formula; system; functional; remark; energy change from the stoichiometric interface (relative to F2 at 0 K, uncorrected) [eV per F added]
shorted FeCAP made of (001)-oriented Pca21 Hf₀.₅Zr₀.₅O₂ and Mo(110) electrodes; 8-cation-plane ordered alloy film, Mo (bcc) strained to match, abrupt contacts, up-polarized single-domain state, P vs. cubic fluorite, top contact with 1/2 added F per terminal cation; PBEsol on r2SCAN+rVV10 geometries; "not checked against measurements; includes any change in the interface's reconstruction"; -4.04
shorted FeCAP made of (001)-oriented Pca21 Hf₀.₅Zr₀.₅O₂ and W(110) electrodes; 8-cation-plane ordered alloy film, W (bcc) strained to match, abrupt contacts, up-polarized single-domain state, P vs. cubic fluorite, top contact with 1/2 added F per terminal cation; r2SCAN+rVV10; "not checked against measurements; includes any change in the interface's reconstruction"; -4.39
w-Al₀.₆₇Sc₀.₃₃N(0001) capacitor (Al(111) electrodes, shorted, V = 0); 8 cation planes thick, ordered alloy with zigzag chains of the rarer cation, fcc Al strained to fit the film, abrupt single-domain model, with 1/3 F added for each outermost cation at its top interface, polarized toward the top interface; RPBE on r2SCAN+rVV10 geometries; "not checked against measurements; an electrode reconstructed; an electrode reconstructed in the reference capacitor; includes any change in the interface's reconstruction"; -3.56
shorted FeCAP made of (111)-oriented Pca21 Hf₀.₅Zr₀.₅O₂ and Ru(0001) electrodes; 6 cation layers, ordered alloy, hcp Ru strained to match the film, abrupt interfaces, single domain, P referenced to cubic fluorite, 1/2 extra F per outermost cation at the top interface, P pointing away from that interface; LDA on r2SCAN+rVV10 geometries; "not checked against measurements; includes any change in the interface's reconstruction"; -3.28